Computed values

We ran r²SCAN on the Al surface vacancy on Al-terminated D0_22-Al₃Hf(001) (top atoms shifted to the lowest form found in the cut's own cell) (remark: this method missed its lab check on pure metals' adatoms) and found that its barrier height for migration is 0.45 eV and its diffusion activation energy Q = E_f + E_m, stoichiometric crystal at 300 °C is 0.64 eV.

When Zn diffusing interstitially in α-alumina (path: the lowest for long-range travel, charge +2) is calculated with r²SCAN (remark: not checked against measurements), the barrier height for migration is 2.32 eV.

When Si diffusing interstitially in TiC (titanium carbide) (Fm3̄m) is calculated with PBEsol on r2SCAN geometries (remark: not checked against measurements), the activation energy for migration in three dimensions is 2.61 eV and the formation energy of the highest transition state for Si migration, referenced to bulk Si is 7.85 eV.

When surface V_Ir on IrSi(010) (MnP prototype, Ir/Si termination) (ideal cut) is calculated with RPBE (remark: the same calculation in r2SCAN missed its lab check on pure metals' adatoms; the perfect crystal would probably distort at 0 K; a lower path may exist; this ideal face wouldn't be stable in equilibrium; the crystal distorts easily, so it may depend on the cell), the migration energy along [100] is 0.98 eV and the migration barrier across [100] is 2.33 eV.

We ran optB86b-vdW on r2SCAN geometries on vacancy-assisted Ge migration in RuAl (ruthenium aluminide) (Pm3̄m) (on Al's site, paired with a vacancy of Al) (remark: not checked against measurements; a structure wasn't relaxed in its final electronic state; an upper bound; activation energies built on it missed their lab check) and found that its activation energy for migration in three dimensions is 2.97 eV and its highest transition-state energy among the impurity hops, referenced to the ground-state impurity–vacancy complex is 2.54 eV.

We ran PBEsol on migration of the Ga_{Nb}–V_{Nb} pair in Nb (niobium) (path: the lowest for long-range travel) (remark: an unconfirmed saddle) and found that its barrier height for migration is 0.60 eV.

When V_Al on the Al–Zr-terminated L1_2 Al₃Zr(100) surface (ideal cut, lowest-energy termination) is calculated with r²SCAN (remark: this method missed its lab check on pure metals' adatoms; may include the magnetism of the slab's underside; uses lower magnetic states in which it wasn't relaxed), the barrier height for migration is 2.64 eV and the diffusion activation energy Q = E_f + E_m, stoichiometric crystal at 300 °C is 4.28 eV.

When diffusion of the Al self-interstitial along the coincidence interface of IrAl(110) with Ta-terminated WC-type TaN(0001) (matched at 9:16 surface cells, rotated by 5.9°, TaN strained by -0.4% and -4.2%) is calculated with r²SCAN (remark: this method missed its lab check; an idealized interface), the migration energy along [001] is 1.82 eV, the migration energy along [11̄0] is 1.82 eV, the excess migration barrier over bulk for the easiest direction is 1.23 eV and the migration barrier in the easiest direction minus the bulk's, plus the segregation energy is -2.88 eV.

We ran PBEsol on the Al vacancy on Li-terminated L12 Al3Li(100) (top atoms shifted to the lowest form found in the cut's own cell) (remark: the same calculation in r2SCAN missed its lab check on pure metals' adatoms; this form of the face wouldn't be stable in equilibrium) and found that its barrier height for migration is 0.58 eV.

When the V adatom on Al/V-terminated D022 Al3V(112) (ideal cut) is calculated with PBEsol (remark: the same calculation in r2SCAN missed its lab check on pure metals' adatoms; its lowest form is V on Al's site plus Al adatom; uses lower magnetic states in which it wasn't relaxed; this ideal face wouldn't be stable in equilibrium), the migration energy along [111̄] is 1.67 eV, the sum of formation and migration energies for diffusion along [111̄], stoichiometric composition at 300 °C is 3.34 eV, the barrier height for diffusion in the [111̄] direction (lowest metastable state on the path taken as zero) is 1.49 eV, the transition-state energy relative to the unreconstructed defect for migration along [111̄] is 1.51 eV, the migration barrier across [111̄] is 1.91 eV and the E_f + E_m, diffusion ⊥ [111̄], stoichiometric, 300 °C is 3.58 eV.

We ran RPBE on diffusion of the interstitial Cu in bulk rock-salt TiN (remark: not checked against measurements) and found that its migration energy (E_m) is 1.08 eV.

When Ag migration by the vacancy mechanism in TiAlN2 (I41/amd) (an ordered alloy, on N's site, paired with a vacancy of N) is calculated with r²SCAN (remark: not checked against measurements; activation energies built on it missed their lab check), the migration energy in the (001) plane is 3.70 eV, the E_m (3D), upper bound is 4.06 eV and the highest transition-state energy among the impurity hops, referenced to the ground-state impurity–vacancy complex is 1.81 eV.

When Mg diffusing interstitially in rutile germanium dioxide (P4₂/mnm) (path: the lowest for long-range travel along one line, charge +2) is calculated with PBEsol (remark: not checked against measurements), the barrier height for migration is 0.37 eV, the volume of migration, defined as +∂E_m/∂p is 1.4 Å^3, the strain derivative of the migration barrier for biaxial strain in the (001) plane (tensile positive) is -43 meV/% and the dE_m/dε (uniaxial stress ∥ [100], tensile ε > 0) is -11 meV/%.

We ran PBEsol on Al migration by the interstitial mechanism in zinc-blende InP (F-43m) (path: the lowest for long-range travel, charge +3) and found that its barrier height for migration is 1.37 eV.

When vanadium diffusing interstitially in Ge (germanium) (path: the lowest for long-range travel, charge +2) is calculated with HSE06, the barrier height for migration is 1.03 eV.

When Mo migration by the vacancy mechanism in ZrB2 (P6/mmm) (on Zr's site, paired with a vacancy of Zr) is calculated with RPBE on r2SCAN geometries (remark: not checked against measurements; activation energies built on it missed their lab check), the migration energy in the (001) plane is 6.25 eV, the E_m (3D), upper bound is 8.04 eV and the highest transition-state energy among the impurity hops, referenced to the ground-state impurity–vacancy complex is 6.25 eV.

When Ru migration by the interstitial mechanism in HfN (Fm-3m) is calculated with HSE06 on r2SCAN geometries (remark: not checked against measurements; sensitive to the numerical settings; a hybrid on so coarse a k-mesh is unreliable in a metal), the activation energy for migration in three dimensions is 0.35 eV.

When O migration by the interstitial mechanism in beta-Si3N4 (P63/m) (path: the lowest for long-range travel along one line, charge 0) is calculated with r²SCAN (remark: not checked against measurements), the barrier height for migration is 1.11 eV, the volume of migration, defined as +∂E_m/∂p is 2.0 Å^3, the strain derivative of the migration barrier for biaxial strain in the (001) plane (tensile positive) is -29 meV/%, the (∂E_m/∂ε)_min over orientations, uniaxial stress along [100], tension positive is -36 meV/% and the maximum strain derivative of the migration barrier over orientations, uniaxial stress along [100] (tensile strain positive) is 41 meV/%.

We ran r²SCAN on He diffusing interstitially in Al (aluminum) (path: the lowest for long-range travel) and found that its barrier height for migration is 0.12 eV.

We ran HSE06 on C diffusing interstitially in beta-gallium oxide (path: the lowest for long-range travel along one line, charge 0) (remark: not checked against measurements) and found that its barrier height for migration is 1.81 eV, its volume of migration, defined as +∂E_m/∂p is 2.2 Å^3, its strain derivative of the migration barrier for biaxial strain in the (001) plane (tensile positive) is -2 meV/% and its dE_m/dε (uniaxial stress ∥ [100], tensile ε > 0) is 57 meV/%.

When Zn diffusing interstitially in quartz (silica) (P3₂21) (path: the lowest for long-range travel along one line, charge +2) is calculated with r²SCAN (remark: not checked against measurements), the barrier height for migration is 0.07 eV, the volume of migration, defined as +∂E_m/∂p is -2.1 Å^3, the strain derivative of the migration barrier for biaxial strain in the (001) plane (tensile positive) is -1 meV/%, the (∂E_m/∂ε)_min over orientations, uniaxial stress along [100], tension positive is -15 meV/% and the maximum strain derivative of the migration barrier over orientations, uniaxial stress along [100] (tensile strain positive) is 30 meV/%.

When Cu migration by the vacancy mechanism in wurtzite ZnO (P63mc) (path: the lowest for long-range travel within one plane, on Zn's site, paired with a vacancy of Zn, charge -2) is calculated with HSE06 (remark: not checked against measurements), the barrier height for migration is 1.23 eV.

We ran r²SCAN on Mn diffusing interstitially in Mo₂N (dimolybdenum nitride) (I4₁/amd) (remark: not checked against measurements; the host's order may not be its lowest; the perfect host can distort, which makes this less sure; a lower, rearranged form of the interstitial may be missing; a lower path may be missing) and found that its activation energy for migration in three dimensions is 0.61 eV and its formation energy of the highest transition state for Mn migration, referenced to bulk Mn is 4.75 eV.

We ran r²SCAN on Ni vacancy in Ni2Si (Pnma) (remark: this method missed its lab check on diffusion in compounds) and found that its migration energy along a is 1.38 eV, its diffusion activation energy Q along the a axis, defect formation plus migration, stoichiometric composition at 300 °C is 2.25 eV, its E_m along b is 0.98 eV, its total diffusion barrier along the b axis including defect formation, at stoichiometry and 300 °C is 1.85 eV, its E_m along c is 1.13 eV and its activation energy for diffusion along c (formation + migration), stoichiometric crystal at 300 °C is 2.00 eV.

When Mo diffusing interstitially in CoSi₂ (cobalt disilicide) (Fm3̄m) is calculated with optB86b-vdW on r2SCAN geometries (remark: not checked against measurements), the activation energy for migration in three dimensions is 2.78 eV and the formation energy of the highest transition state for Mo migration, referenced to bulk Mo is 3.11 eV.

When migration of the Ni_{Ta}–V_{Ta} pair in Ta₄N₃ (I4/mmm) (an ordered alloy) is calculated with RPBE on r2SCAN geometries (remark: not checked against measurements; activation energies built on it missed their lab check), the migration energy in the (001) plane is 4.08 eV, the E_m (3D), upper bound is 4.15 eV and the highest transition-state energy among the impurity hops, referenced to the ground-state impurity–vacancy complex is 1.10 eV.

When the Si vacancy on Pt-terminated I4/mmm Pt2Si(101) (ideal cut, lowest-energy termination) is calculated with RPBE (remark: the same calculation in r2SCAN missed its lab check on pure metals' adatoms; a lower path may exist; this ideal face wouldn't be stable in equilibrium), the migration energy along [010] is 1.86 eV, the sum of formation and migration energies for diffusion along [010], stoichiometric composition at 300 °C is 3.47 eV, the migration barrier across [010] is 2.03 eV and the E_f + E_m, diffusion ⊥ [010], stoichiometric, 300 °C is 3.64 eV.

We ran optB86b-vdW on r2SCAN geometries on Ru migration by the vacancy mechanism in Hf (P63/mmc) (on Hf's site, paired with a vacancy of Hf) (remark: not checked against measurements) and found that its migration energy in the (001) plane is 0.81 eV, its E_m (3D), upper bound is 0.81 eV, its highest transition-state energy among the impurity hops, referenced to the ground-state impurity–vacancy complex is 0.81 eV and its vacancy–solute binding energy, positive for attraction is 0.14 eV.

When a vacancy on the Ru sublattice (V_{Ru}) in RuSi (ruthenium monosilicide) (Pm3̄m) is calculated with RPBE (remark: the same calculation in r2SCAN missed its lab check on diffusion in compounds), the barrier height for migration is 3.65 eV and the activation energy for diffusion (formation + migration), stoichiometric crystal at 300 °C is 4.31 eV.

We ran RPBE on a Nb self-interstitial (Nbᵢ) in NbSi₂ (niobium disilicide) (P6₂22) (remark: the same calculation in r2SCAN missed its lab check on diffusion in compounds) and found that its E_m along c is 0.90 eV and its activation energy for diffusion along c (formation + migration), stoichiometric crystal at 300 °C is 6.57 eV.

When a Li self-interstitial (Liᵢ) in LiAl (lithium aluminide) (Fd3̄m) is calculated with r²SCAN (remark: this method missed its lab check on diffusion in compounds), the barrier height for migration is 0.14 eV.

When migration of the O_{S}–V_{S} pair in zinc-blende ZnS (path: the lowest for long-range travel, charge +2) is calculated with PBEsol (remark: not checked against measurements), the barrier height for migration is 1.79 eV, the volume of migration, defined as +∂E_m/∂p is 11.6 Å^3, the dE_m/dε for in-plane biaxial strain, (001) plane (ε > 0 in tension, min. over orientations) is -83 meV/%, the strain derivative of the migration barrier for biaxial strain in the (001) plane (tensile positive), maximum over orientations is 5 meV/%, the (∂E_m/∂ε)_min over orientations, uniaxial stress along [110], tension positive is -60 meV/% and the maximum strain derivative of the migration barrier over orientations, uniaxial stress along [110] (tensile strain positive) is 7 meV/%.